Computed values

ThNF (R-3m)
functional: r²SCAN+D3(BJ)
electron band mass: 1.17 m₀